- AuInSn (space group R3m): r2SCAN+rVV10 (remark: doubtful) mean Fermi velocity 10.94 10⁵ m/s